Within HISS, Y-on-Hf substitutional defect near the amorphous HfO2/amorphous InGaZn4O7 heterointerface (0.7 Å into the amorphous HfO2 from interface 1, at a site bonded to 5 O) (remark: one site in one model; shallow levels aren't counted) is found to have a stable charge with the Fermi level at the VBM of amorphous InGaZn4O7 of 1 e and a stable charge with the Fermi level at the CBM of amorphous InGaZn4O7 of -1 e.
Within TASK, nitrogen substituting for oxygen together with added hydrogen near the amorphous Al2O3/amorphous InGaZn4O7 interface (0.3 Å into the amorphous Al2O3 from interface 1) (remark: one site in one model; shallow levels aren't counted; a charge that is stable in HSE06 wasn't tried in r2SCAN) is found to have a stable charge with the Fermi level at the VBM of amorphous InGaZn4O7 of 1 e and a stable charge with the Fermi level at the CBM of amorphous InGaZn4O7 of 0.00 e.